Calculated properties

- AlNbIr<sub>2</sub>(331) slab [Fm-3m, no. 225]: DFT (r2SCAN) (remark: perhaps lowered by a distortion) specific surface energy 1.43 J m-2
- Au<sub>2</sub>Nb<sub>3</sub> [I4/mmm, no. 139]: DFT (r2SCAN) ΔH<sub>f</sub> -0.19 eV per atom
- Hf<sub>4</sub>C<sub>3</sub>N(100) slab [I4/mmm, no. 139]: DFT (r2SCAN) electron work function 3.31 eV
- Ir<sub>2</sub>Co(110) slab [Immm, no. 71]: DFT (r2SCAN) electron work function 5.32 eV